First-principles data

Calculations on Zr₆RuOs₂ (space group I4/mmm) (gap: HSE06, wavelength: 365, period: 100, width: 30, height: 150) with r²SCAN, with independent particles yield a n_film(365 nm) of 3.04 and a thin-film extinction coefficient (k) at λ = 365 nm of 3.33.
With r²SCAN with the gap of G0W0 from r²SCAN, with independent particles, we obtain for ScHf₂IrPt₂SnBiSb (space group Imm2) (gap: G0W0, wavelength: 365, period: 100, width: 30, height: 150) a n_film(365 nm) of 3.70 and a thin-film extinction coefficient (k) at λ = 365 nm of 2.70.
Calculations on Zr₆WRe₂ (space group Cmcm) (gap: HSE06, wavelength: 365, period: 100, width: 30, height: 150) with r²SCAN, with independent particles yield a n_film(365 nm) of 3.23 and a thin-film extinction coefficient (k) at λ = 365 nm of 3.07.
With r²SCAN, with independent particles, we obtain for SrBi₂SnS₅ (space group P3m1) (gap: own, wavelength: 365, period: 100, width: 30, height: 150) a n_film(365 nm) of 3.91 and a thin-film extinction coefficient (k) at λ = 365 nm of 2.23.
With r²SCAN+rVV10, with independent particles, we obtain for IrTe3 (space group P21/c) (gap: HSE06, wavelength: 365, period: 100, width: 30, height: 150) a n_film(365 nm) of 3.51 and a thin-film extinction coefficient (k) at λ = 365 nm of 2.80.
With r²SCAN, with independent particles, we obtain for Ca₃LaRh₄ (space group R3̄m) (gap: HSE06, wavelength: 365, period: 100, width: 30, height: 150) a n_film(365 nm) of 1.76 and a thin-film extinction coefficient (k) at λ = 365 nm of 1.88.
Calculations on PdMoO4 (space group Cmmm) (gap: HSE06, wavelength: 365, period: 100, width: 30, height: 150) with r²SCAN+U, with independent particles yield a n_film(365 nm) of 2.47 and a thin-film extinction coefficient (k) at λ = 365 nm of 1.64.
Calculations on LiMgBi (space group Cmmm) (gap: own, wavelength: 365, period: 100, width: 30, height: 150) with r²SCAN, with independent particles yield a n_film(365 nm) of 2.79 and a thin-film extinction coefficient (k) at λ = 365 nm of 2.25.